Task: estimate the r²SCAN result for C_i near the SiO$_{2}$/4H-SiC interface on the polar c-plane faces (2.1 Å into the amorphous SiO2 from interface 1, the Si face, (0001), of 4H-SiC against SiO2, bonded to 1 O at charge +2, bonded to 1 H + 1 O + 1 Si at charge -1) (remark: one site in one model; a metastable level in HSE06; the defect moves or rebonds away from this site; the same calculation in HSE06 missed its lab check).
Answer: ε(+1/0) − E$_{VBM}$, 4H-SiC 0.11 eV